orthorhombic C2 N3 Nb5 in Immm | PET-OMAD-S (machine-learned potential) | lowest optical phonon at the zone centre (negative if imaginary) 73.83 cm⁻¹